DFT results

triclinic RuAlSi (space group P-1, #2); r2SCAN; mean Bader basin volume (Ru) 20.4 Å³; mean Bader basin volume (Al) 5.3 Å³; mean Bader basin volume (Si) 13.8 Å³